Simulation summary

Within r2SCAN meta-GGA, Ta3Mo2CN4 (P3m1) is found to have a mass per unit volume of 12.59 g/cm^3, a mean nearest-neighbor separation of 2.197 Å, a lattice parameter a of 2.927 Å, a lattice constant c of 14.27 Å and a mean distance between the molybdenum site and the 6 closest atoms of 2.195 Å. Within DFT (PBEsol), UIr6Ge6 (P6/mmm) (remark: not the ground state) is found to have a mass per unit volume of 14.71 g/cm^3, a mean nearest-neighbor separation of 2.538 Å, a lattice parameter a of 5.480 Å, a lattice constant c of 7.929 Å and a mean distance between the iridium site and the 10 closest atoms of 2.678 Å. BaGaO3 (Pm-3m) was studied in r2SCAN meta-GGA (remark: doubtful: two programs disagree under PBEsol), where its mass per unit volume equals 6.591 g/cm^3. Cs2CdSnTeSe3 (Cmc21) was studied in HSE06 hybrid DFT, where its mass per unit volume equals 4.929 g/cm^3, its mean nearest-neighbor separation equals 2.876 Å, its lattice parameter a equals 12.76 Å, its lattice parameter b equals 12.46 Å and its lattice constant c equals 7.307 Å. Within r2SCAN meta-GGA, ZrSi2O6 (C2) is found to have a mass per unit volume of 2.921 g/cm^3, a mean nearest-neighbor separation of 1.655 Å, a lattice parameter a of 9.898 Å, a lattice parameter b of 4.854 Å, a lattice constant c of 5.766 Å and a conventional unit cell angle β of 92.33 °. Sr2CrNbO6 (C2/m) (spins alternating (010) planes) was studied in DFT (PBEsol), where its mass per unit volume equals 5.762 g/cm^3 and its mean nearest-neighbor separation equals 2.084 Å. Measurements on K2O (phase not stated) find a density of 2.32 g/cm³ (293 K, cubic). K2O (R-3m) was studied in r2SCAN+D3(BJ), where its mass per unit volume equals 2.328 g/cm^3, its mean nearest-neighbor separation equals 2.651 Å, its lattice parameter a equals 4.230 Å, its lattice constant c equals 26.02 Å and its mean distance between the potassium site and the 3 closest atoms equals 2.656 Å. LiHgBi (Cmcm) was studied in r2SCAN+rVV10, where its mass per unit volume equals 9.884 g/cm^3, its mean nearest-neighbor separation equals 2.928 Å, its lattice parameter a equals 3.161 Å, its lattice parameter b equals 19.13 Å, its lattice constant c equals 4.628 Å and its mean distance between the mercury site and the 10 closest atoms equals 2.971 Å.